Calculated properties

formula	case	theory	remark	result
the gas-phase reaction Zr(NEt2)(OMe)3 → Zr(NHEt)(OMe)3 + C2H4	-	CCSD(T)//PBE0-D3(BJ)	not checked against measurements	reaction enthalpy at 298 K 77.4 kJ mol⁻¹
gas-phase reaction Rh(thd)(cod) + H2 → RhH(cod) + Hthd	cod: 1,5-cyclooctadiene, thd: 2,2,6,6-tetramethyl-3,5-heptanedionato	ωB97M(2)//PBE0-D3(BJ)	not checked against measurements	reaction enthalpy at 298 K 193.7 kJ mol⁻¹
the gas-phase oxidative addition Ir(Me-amd)(CO) + NH3 → IrH(Me-amd)(NH2)(CO)	Me-amd: N,N'-dimethylacetamidinate	PBE0-D3(BJ)//ωB97X-D3(BJ)	the same calculation in ωB97M-V missed its lab check on transition metals' reaction enthalpies	enthalpy of reaction at 298 K -128.4 kJ mol⁻¹
gas-phase reaction Mo((CH3)3CN)2(N(CH3)2)2 → MoH((CH3)3CN)2(N(CH3)2) + CH3NCH2	-	optB88-vdW//PBE0-D3(BJ)	not checked against measurements	reaction enthalpy at 298 K 149.8 kJ mol⁻¹
gas-phase reaction SiFI3 → SiFI + I2	-	r2SCAN-D4//PBE0-D3(BJ)	not checked against measurements	reaction enthalpy at 298 K 296.2 kJ mol⁻¹
gas-phase reaction HfCpCl3 + cyclo[CH2SiH2CH2SiH2] → Hf(CH2SiH2CH2SiH2(cyclo[CHCHCHCHCH]))Cl3	second reactant: a molecular model of a carbosilane ring of two Si; surface modeled: a low-k organosilicate	PW6B95-D3(BJ)//ωB97X-D3(BJ)	not checked against measurements; the new group bends back onto the metal, which a surface may not allow	enthalpy of reaction at 298 K 78.8 kJ mol⁻¹
gas-phase reaction cod → cyclo[CCH2CH2CHCHCH2CH2CH] + H	cod: 1,5-cyclooctadiene	CCSD(T)//PBE0-D3(BJ)	not checked against measurements	reaction enthalpy at 298 K 436.6 kJ mol⁻¹
gas-phase reaction N2H4 → NHNH + H2	-	rev-vdW-DF2//PBE0-D3(BJ)	not checked against measurements	reaction enthalpy at 298 K 98.2 kJ mol⁻¹
gas-phase reaction Ru(dmpd)2 → Ru(CH3C(CH2)CHC(CH2)CH2) + Hdmpd	Hdmpd: 2,4-dimethyl-1,3-pentadiene, dmpd: 2,4-dimethylpentadienyl	ωB97M(2)//PBE0-D3(BJ)	not checked against measurements; far from the other functionals	reaction enthalpy at 298 K 449.0 kJ mol⁻¹
gas-phase reaction Hf(CH3)2Cp2 + Si(OH)(OSiH3)3 → Hf(CH3)Cp2(OH) + Si(CH3)(OSiH3)3	second reactant: a molecular model of a lone silanol; surface modeled: silica	PW6B95-D3(BJ)//ωB97X-D3(BJ)	not checked against measurements	enthalpy of reaction at 298 K -54.9 kJ mol⁻¹
gas-phase reaction CoCp2 + H2O → CoCp(OH) + CpH	-	r2SCAN-D4//PBE0-D3(BJ)	not checked against measurements; a ground state's spin is unsure	reaction enthalpy at 298 K 133.0 kJ mol⁻¹
gas-phase reaction SiH2(NEt2)2 → SiH(NEt2) + HNEt2	-	ωB97M-V//PBE0-D3(BJ)	not checked against measurements	reaction enthalpy at 298 K 202.8 kJ mol⁻¹; ΔG (298 K, 1 bar) 149 kJ mol⁻¹; ΔG (500 K, 1 bar) 109 kJ mol⁻¹; ΔG (700 K, 1 bar) 70 kJ mol⁻¹
gas-phase reaction Al(CH3CH2CH2CH2)(CH3)2 → Al(C2H5)(CH3)2 + C2H4	-	rev-vdW-DF2//PBE0-D3(BJ)	not checked against measurements	reaction enthalpy at 298 K 100.2 kJ mol⁻¹
the gas-phase reaction Ru(acac)3 → Ru(CH3C(O)CHCO)(acac)2 + CH3	acac: acetylacetonate	RPBE//PBE0-D3(BJ)	not checked against measurements	reaction enthalpy at 298 K 209.0 kJ mol⁻¹
gas-phase silylation Ta((CH3)3CN)(N(CH3)2)3 + SiH4 → Ta((CH3)3CN)(N(CH3)2)2(SiH3) + HN(CH3)2	-	r2SCAN-D4//ωB97X-D3(BJ)	not checked against measurements	enthalpy of reaction at 298 K 78.3 kJ mol⁻¹
gas-phase oxidative addition Ir(C2H4)(acac) + Si2H6 → Ir(C2H4)(SiH3)2(acac)	acac: acetylacetonate	PBE0-D3(BJ)//ωB97X-D3(BJ)	the same calculation in ωB97M-V missed its lab check on transition metals' reaction enthalpies; the bond is only partly broken in the product	enthalpy of reaction at 298 K -276.1 kJ mol⁻¹
the gas-phase reaction HfF3 → HfF2 + F	-	rev-vdW-DF2//PBE0-D3(BJ)	not checked against measurements	reaction enthalpy at 298 K 669.5 kJ mol⁻¹
gas-phase reaction Al(CH3)F2 → Al(CH3)F + F	-	CCSD(T)//PBE0-D3(BJ)	not checked against measurements	reaction enthalpy at 298 K 663.9 kJ mol⁻¹
gas-phase reaction Al(CH3)I2 → AlI + CH3I	-	r2SCAN-D4//PBE0-D3(BJ)	not checked against measurements	reaction enthalpy at 298 K 279.5 kJ mol⁻¹
metathesis reaction GaF₃ + Al(CH₃)₃ → Ga(CH₃)F₂ + Al(CH₃)₂F in the gas phase	-	CCSD(T)//ωB97X-D3(BJ)	not checked against measurements	enthalpy of reaction at 298 K -146.4 kJ mol⁻¹
the gas-phase reaction Ti(NMe2)3(O2CH) → TiH(NMe2)3 + CO2	-	CCSD(T)//PBE0-D3(BJ)	not checked against measurements	reaction enthalpy at 298 K 165.4 kJ mol⁻¹
the gas-phase reaction Sc(Me-amd)3 → Sc(CH3NC(CH3)NCH2)(Me-amd) + HMe-amd	HMe-amd: N,N'-dimethylacetamidine, Me-amd: N,N'-dimethylacetamidinate	PBE0-D3(BJ)	not checked against measurements	reaction enthalpy at 298 K 288.2 kJ mol⁻¹; ΔS at 298 K and 1 bar 149 J/(mol K)
addition reaction OsO₄ + SiH₄ → OsO₃(SiH₃)(OH) in the gas phase	-	ωB97M-V//ωB97X-D3(BJ)	not checked against measurements; a species has a lower, rearranged form	enthalpy of reaction at 298 K 7.2 kJ mol⁻¹; ΔG_rxn (100 °C, 1 bar) 52.6 kJ mol⁻¹; ΔG_rxn (200 °C, 1 bar) 64.9 kJ mol⁻¹; ΔG_rxn (300 °C, 1 bar) 76.9 kJ mol⁻¹; ΔG_rxn (400 °C, 1 bar) 88.7 kJ mol⁻¹
gas-phase reaction Ru(EtCp)2 + H2O → Ru(EtCp)(OH) + EtCpH	-	ωB97M-V//PBE0-D3(BJ)	not checked against measurements	reaction enthalpy at 298 K 271.2 kJ mol⁻¹; ΔG (298 K, 1 bar) 251 kJ mol⁻¹; ΔG (500 K, 1 bar) 237 kJ mol⁻¹; ΔG (700 K, 1 bar) 224 kJ mol⁻¹
gas-phase reaction GeCl3(NHtBu) → GeCl3(NH2) + Me2C=CH2	-	PBE0-D3(BJ)	not checked against measurements	reaction enthalpy at 298 K 74.9 kJ mol⁻¹; reaction entropy change at 298 K, 1 bar 191 J/(mol K)
metathesis reaction RhCl₃ + BH₃ → RhHCl₂ + BH₂Cl in the gas phase	-	ωB97M-V//ωB97X-D3(BJ)	not checked against measurements; a ground state's spin is unsure	enthalpy of reaction at 298 K -122.0 kJ mol⁻¹; ΔG_rxn (100 °C, 1 bar) -133.6 kJ mol⁻¹; ΔG_rxn (200 °C, 1 bar) -136.7 kJ mol⁻¹; ΔG_rxn (300 °C, 1 bar) -139.9 kJ mol⁻¹; ΔG_rxn (400 °C, 1 bar) -143.0 kJ mol⁻¹
the gas-phase abstraction IrF6 + SiH3 → IrF5 + SiH3F	-	PW6B95-D3(BJ)//ωB97X-D3(BJ)	the same calculation in ωB97M-V missed its lab check on transition metals' reaction enthalpies; a ground state's spin is unsure; strong spin-orbit coupling is left out	enthalpy of reaction at 298 K -303.5 kJ mol⁻¹
gas-phase reaction Ru(C2H5)Cp(CO) + SiF(OH)(OSiH3)2 → RuH(OSiF(OSiH3)2)(C2H5)Cp(CO)	second reactant: a molecular model of a silanol beside a fluoride; surface modeled: silica	ωB97M-V//ωB97X-D3(BJ)	not checked against measurements; a species has a lower, rearranged form	enthalpy of reaction at 298 K 18.3 kJ mol⁻¹; ΔG_rxn (100 °C, 1 bar) 96.8 kJ mol⁻¹; ΔG_rxn (200 °C, 1 bar) 118.5 kJ mol⁻¹; ΔG_rxn (300 °C, 1 bar) 140.2 kJ mol⁻¹; ΔG_rxn (400 °C, 1 bar) 161.9 kJ mol⁻¹
gas-phase reaction BiH3 + NH3 → BiH2(NH2) + H2	-	ωB97M(2)//PBE0-D3(BJ)	not checked against measurements	reaction enthalpy at 298 K 44.1 kJ mol⁻¹
gas-phase reaction HfCl4 + SiH3OH → Hf(OSiH3)Cl3 + HCl	second reactant: a molecular model of a lone silanol, in its smallest model; surface modeled: silica	CCSD(T)//ωB97X-D3(BJ)	not checked against measurements	enthalpy of reaction at 298 K -18.4 kJ mol⁻¹
gas-phase conversion of IrCl(CO)₃ to Ir(HCOO)(CO)₃ via protonolysis by HCOOH with release of HCl	-	r2SCAN-D4//ωB97X-D3(BJ)	the same calculation in ωB97M-V missed its lab check on transition metals' reaction enthalpies	enthalpy of reaction at 298 K 35.4 kJ mol⁻¹
gas-phase conversion of SiCl(CH₃)₃ to SiCl(CH₃)₂(OCHO) via protonolysis by HCOOH with release of CH₄	-	r2SCAN-D4//ωB97X-D3(BJ)	-	enthalpy of reaction at 298 K -99.5 kJ mol⁻¹